Simulation summary

According to SevenNet-l3i5 (machine-learned potential), ordered NaIn0.5Al0.5 in F-43m (remark: without LO-TO splitting) has a highest Γ-point phonon frequency of 199 cm^-1.

According to PET-OMat-S (machine-learned potential), PbAgN in P6_3mc (remark: without LO-TO splitting) has a highest Γ-point phonon frequency of 388 cm^-1.